Calculated properties

PBEsol+D3(BJ) gives CS2 in Pnma (at 1.5 gigapascals) a lowest zone-centre optic mode frequency (negative when imaginary) of 34.46 cm⁻¹.

PBEsol gives Hf3Zr2TaN6 in P3m1 a lowest zone-centre optic mode frequency (negative when imaginary) of 62.77 cm⁻¹.

PET-OMat-S (machine-learned potential) gives Zn4NiCuGa2 in P4/mmm a lowest zone-centre optic mode frequency (negative when imaginary) of -67.13 cm⁻¹.

r2SCAN+D3(BJ) predicts that ordered AlSe0.5S0.5 in R3m has a lowest zone-centre optic mode frequency (negative when imaginary) of 79.65 cm⁻¹.

PET-OMat-S (machine-learned potential) gives Nb3Cu in Pm-3n a lowest zone-centre optic mode frequency (negative when imaginary) of 83.56 cm⁻¹.

HSE06 predicts that CoNi3Al4 in P4/mmm has a lowest zone-centre optic mode frequency (negative when imaginary) of 159.0 cm⁻¹.

PBEsol gives Ta6NiAl in Pm-3 a lowest zone-centre optic mode frequency (negative when imaginary) of 54.21 cm⁻¹.

SevenNet-0 (machine-learned potential) predicts that Sr2Au3AlGe4 in P-4m2 has a lowest zone-centre optic mode frequency (negative when imaginary) of -44.74 cm⁻¹.